r2SCAN+rVV10 predicts that F6 Li2 V1 in P4_2/mnm, No. 136 has a density of 3.25 g/cm³, an energy above competing phases of -40 meV/atom and a cohesive energy of 4.74 eV/atom.
r2SCANh gives Ag6 Al11 Cu6 S24 Tl1 in P1, No. 1 a volume of 20.1 Å³ per atom.
r2SCAN gives Ca5O4Te in P21/m a net moment of 0.00 μB per atom.
r2SCAN predicts that Ba4 O5 Zn1 in Imm2, No. 44 has an energy above competing phases of 81 meV/atom.